{"formula": "splitting of chemisorbed AlHF into adsorbed AlF and a hydrogen adatom on Al-terminated NiAl(100)", "xc": "r2SCAN+rVV10//rev-vdW-DF2", "remark": "this method puts whole depositions too far uphill", "ΔrE for separately adsorbed species [eV]": -0.23}
{"formula": "reaction ScCp3* → Sc(cyclo[CCHCHCHCH])Cp2* + H* on Sc/Si-terminated ScSi(010) (axes c < a < b)", "xc": "rev-vdW-DF2", "remark": "this method puts whole depositions too far uphill; an adsorbate's ring lies on the surface, and has nearly left its metal", "ΔrE for separately adsorbed species [eV]": -0.80}
{"formula": "HCHO* dissociation to HCO* + H* on I/Mo(110) with 6.2 I atoms/nm²", "case": "cell cross-section 1.12 nm^2", "xc": "RPBE//rev-vdW-DF2", "remark": "not checked against measurements", "ΔrE for separately adsorbed species [eV]": -0.50}
{"formula": "surface step Ir(CO)* → Ir* + CO* on the Al/Ir-terminated (110) facet of IrAl at 6.8 Al(CH3)/nm² precoverage", "case": "cell cross-section 1.02 nm^2", "xc": "optB88-vdW//rev-vdW-DF2", "remark": "this method puts whole depositions too far uphill; the layer rearranges into a higher form than its reference, and a lower one may exist", "ΔrE for separately adsorbed species [eV]": 1.93}
{"formula": "the reaction SiH2I2* → SiHI2* + H* on Co/Si-terminated CoSi(100) precovered with 4.3 PF3 per nm²", "case": "1.17 nm² cell", "xc": "RPBE//rev-vdW-DF2", "remark": "not checked against measurements", "ΔrE for separately adsorbed species [eV]": 0.79}
{"formula": "reaction (Cp)* → cyclo[CCHCHCHCH]* + H* on Si-terminated hexagonal MoSi2(10-11)", "xc": "rev-vdW-DF2", "remark": "not checked against measurements", "ΔrE for separately adsorbed species [eV]": -0.62}
{"formula": "dissociation of adsorbed Al(CH3)Cl into adsorbed Al(CH3) and Cl on Rh(100)", "xc": "RPBE//rev-vdW-DF2", "remark": "this method puts whole depositions too far uphill", "ΔrE for separately adsorbed species [eV]": -0.48}
{"formula": "the reaction ZrI* → Zr* + I* on Si-terminated ZrSi2(021) (axes c < a < b)", "xc": "rev-vdW-DF2", "remark": "this method puts whole depositions too far uphill", "ΔrE for separately adsorbed species [eV]": 0.43}
{"formula": "SiH2Cl2* scission to SiHCl2* + H* over Ni-terminated δ-phase Ni2Si (100) (lattice axes b < a < c) carrying 2.9 preadsorbed CH2CHCH2 per nm²", "case": "cell cross-section 1.05 nm^2", "xc": "optB88-vdW//rev-vdW-DF2", "remark": "not checked against measurements; the layer rearranges into a higher form than its reference, and a lower one may exist", "ΔrE for separately adsorbed species [eV]": -0.15}
{"formula": "the reaction cyclo[C(CH3)CH2CH2CHCH]* → MeCpH* + H* on Ir(100)", "case": "MeCpH: 1-methylcyclopentadiene", "xc": "r2SCAN+rVV10//rev-vdW-DF2", "remark": "not checked against measurements", "ΔrE for separately adsorbed species [eV]": -0.97}
{"formula": "scission of chemisorbed SiBr into Br and Si adatoms on Si-terminated Mo5Si3(110)", "xc": "optB88-vdW//rev-vdW-DF2", "remark": "not checked against measurements", "ΔrE for separately adsorbed species [eV]": -0.20}
{"formula": "Si2N2O glass", "case": "reaction Si-N + CH3OH → Si-OCH3 + H-N of one molecule with one Si-N bond, one representative 1.69 Å bond, attacked Si coordinated by 1 O and 3 N, leaving N by 3 Si at 90° and 156° to that bond", "xc": "PBE0-D3(BJ) on r2SCAN+rVV10 geometries", "remark": "the same calculation in r2SCAN+rVV10 missed its lab check on reaction energies; a learned potential made the glass; other bonds change too; the attacked bond doesn't fully break", "ΔrE relative to the infinitely separated molecule and glass, negative if exoergic [eV]": 2.50}
{"formula": "the reaction CH4* → CH3* + H* on Si-terminated tetragonal WSi2(112) precovered with 4.8 CH3 per nm²", "case": "1.24 nm² cell", "xc": "r2SCAN+rVV10//rev-vdW-DF2", "remark": "not checked against measurements", "ΔrE for separately adsorbed species [eV]": 0.69}
{"formula": "reaction HF* → F* + H* on Al-terminated Al3Ta(110) precovered with 17.2 F per nm²", "case": "cell cross-section 1.4 nm^2", "xc": "rev-vdW-DF2", "remark": "not checked against measurements; the surface itself rearranges; the layer rearranges into a lower form than its reference; the layer has a lower arrangement that the search missed; may include a further rebuilding of the surface; the layer is metastable", "ΔrE for separately adsorbed species [eV]": -1.01}
{"formula": "CH3NH* dissociating to CH3N* + H* on Al/Cu-terminated θ-CuAl2(101)", "xc": "RPBE//rev-vdW-DF2", "remark": "not checked against measurements", "ΔrE for separately adsorbed species [eV]": 0.10}
{"formula": "hydroxylated m-ZrO2(-111) surface with 4.5 nm⁻² of bridging OH", "case": "reaction O-H* + Zr(OtBu)4 → O-Zr(OtBu)3* + tBuOH (first ligand exchange), slab area 1.33 nm² per cell", "xc": "RPBE//r2SCAN+rVV10", "remark": "not checked against measurements", "reaction energy with reactants and products at infinite separation [eV]": 2.23, "net energy change from isolated reactants to isolated products at the most favorable site examined [eV]": 0.44, "ΔE (separated reactants → adsorbed products, before desorption) [eV]": 2.40, "gaseous product desorption energy [eV]": -0.18}
{"formula": "reaction of adsorbed ZrI4 with adsorbed AlI2 to adsorbed AlI3 and adsorbed ZrI3 on Al-terminated D0₂₃-ZrAl3(110)", "xc": "r2SCAN+rVV10//rev-vdW-DF2", "remark": "this method puts whole depositions too far uphill", "ΔrE for separately adsorbed species [eV]": 0.41}
{"formula": "Nb2O5 glass", "case": "reaction Nb-O + HCl → Nb-Cl + H-O of one molecule with one Nb-O bond, attack on Nb bonded to 7 O, cleaving one typical 1.94 Å bond to O that bridges 2 Nb at 166°", "xc": "PBE0-D3(BJ) on r2SCAN+rVV10 geometries", "remark": "the same calculation in r2SCAN+rVV10 missed its lab check on reaction energies; a learned potential made the glass; other bonds change too; the search is unsure in glasses with a metal; the molecule falls apart with no barrier; the attacked bond doesn't fully break", "ΔrE relative to the infinitely separated molecule and glass, negative if exoergic [eV]": 0.07}
{"formula": "bare TiN(100)", "case": "reaction TiCl3* → TiCl2* + Cl* (further dissociation; following TiCl4 → TiCl3* + Cl*; the grafted Ti is bonded to one N of the surface), 1.16 nm² cell", "xc": "r2SCAN+rVV10", "remark": "not checked against measurements", "ΔE_rxn [eV]": 0.90, "reaction energy to the product, at the best site found [eV]": 0.71}
{"formula": "on-surface decomposition Al(N(CH3)2)* → Al* + N(CH3)2* over Al/Ru-terminated RuAl(110)", "xc": "rev-vdW-DF2", "remark": "this method puts whole depositions too far uphill", "ΔrE for separately adsorbed species [eV]": 0.35}
{"formula": "Si40O40N18C10H14 model of amorphous SiOCN with 11 at.% hydrogen", "case": "reaction Si-N + H2S → Si-SH + H-N of one molecule with one Si-N bond, one typical site, bond length 1.74 Å, attacked Si bound to 3 O and 1 N, leaving N bound to 1 H and 2 Si with angles of 107° and 139° to that bond", "xc": "r2SCAN+rVV10", "remark": "this method missed its lab check on reaction energies; the glass is a bond-switching model; the attacked bond doesn't fully break", "ΔrE relative to the infinitely separated molecule and glass, negative if exoergic [eV]": 1.43}
{"formula": "hydroxylated β-Ga2O3 substrate, (010) face, OH site density 5.8 nm^-2 (terminal) and 5.8 nm^-2 (bridging)", "case": "reaction O-H* + O-Ga(NMe2)2* → (O)2Ga(NMe2)* + HNMe2 (later ligand exchange; following O-H* + Ga(NMe2)3 → O-Ga(NMe2)2* + HNMe2; the grafted Ga is bonded to one O and one OH of the surface), periodic surface cell, 1.37 nm²", "xc": "RPBE//r2SCAN+rVV10", "remark": "not checked against measurements", "reaction energy to separated products at the most favourable site found [eV]": -0.61}
{"formula": "F-terminated m-HfO2(-111) (18.3 F nm⁻²)", "case": "etch step *HfF4 + *O + HF(g) + HF(g) → *HfF4-F + *O-H + HF(g) (HF splitting its H-F bond over HfF4 and O, with a second HF as the proton's relay), initial bond lengths at one Hf site: Hf–O 1.96, 1.98, 2.22 Å, Hf–F 2.01, 2.05, 2.14, 2.34 Å, cell area 1.31 nm²", "xc": "RPBE//r2SCAN+rVV10", "remark": "not checked against measurements; an adsorbed atom ends beneath the surface; other bonds change too; the surface is metastable, as it has a lower form", "minimum ΔE_rxn over the sites sampled (separated reactants → separated products) [eV]": -0.26}
{"formula": "the reaction SiHI3* → SiI3* + H* on Co/Si-terminated CoSi2(110)", "xc": "RPBE//rev-vdW-DF2", "remark": "not checked against measurements", "ΔrE for separately adsorbed species [eV]": -1.02}